Simulation summary

DFT-r2SCAN gives cleavage fracture on (100) planes in Pt$_{3}$Ti [Pm-3m] (L1₂ structure, cleaved between planes 1.96 Å apart, mixed Pt–Ti termination on one face and pure Pt on the other) a cleavage stress σ at an opening of 1.4 Å (unrelaxed) of 17.5 GPa, a cleavage stress σ at an opening of 1.9 Å (unrelaxed) of 8.78 GPa, a cleavage stress σ at an opening of 2.6 Å (unrelaxed) of 3.12 GPa and a cleavage stress σ at an opening of 3.6 Å (unrelaxed) of 0.67 GPa.

DFT-r2SCAN predicts that cleavage along a (100) plane doped with Ru at Ti sites in titanium nitride (TiN) [Fm-3m] (Ru coverage 2.79 nm⁻², i.e. 1 per 4 surface primitive cells, neutral supercell, 2.12 Å interplanar spacing at the cut, both fracture faces terminated by Ti and N) has a cleavage stress σ at an opening of 0.25 Å (unrelaxed) of 28.7 GPa, a cleavage stress σ at an opening of 0.37 Å (unrelaxed) of 30.7 GPa, a cleavage stress σ at an opening of 0.45 Å (unrelaxed) of 30.1 GPa, a cleavage stress σ at an opening of 0.65 Å (unrelaxed) of 24.7 GPa, a cleavage stress σ at an opening of 0.9 Å (unrelaxed) of 16.5 GPa and a cleavage stress σ at an opening of 1.4 Å (unrelaxed) of 7.15 GPa.

DFT-r2SCAN gives cleavage fracture on (-201) planes in gallium oxide (Ga$_{2}$O$_{3}$) [C2/m] (β-Ga₂O₃ prototype, setting b < c < a, β = 104°, Ga/Ga terminations, atomic plane spacing of 1.07 Å at the cut) a cleavage stress σ at an opening of 0.15 Å (unrelaxed) of 24.2 GPa, a cleavage stress σ at an opening of 0.3 Å (unrelaxed) of 33.6 GPa, a cleavage stress σ at an opening of 0.45 Å (unrelaxed) of 35.7 GPa, a cleavage stress σ at an opening of 0.6 Å (unrelaxed) of 33.9 GPa, a cleavage stress σ at an opening of 0.8 Å (unrelaxed) of 29.9 GPa and a cleavage stress σ at an opening of 1.05 Å (unrelaxed) of 24.1 GPa.